Compound, Symmetry, System, Method, Remark, Result
Sc4AsSbBi2, P2/m, "P substituting for Bi (site 1 of 2), 1 in 8", r2SCAN+D3(BJ)-ATM, doubtful: it includes the strain energy of another functional's geometry, substitutional energy -0.93 eV
CsInBr₂, C2/c, -, DFT (PBEsol), -, formation energy per atom -1.29 eV per atom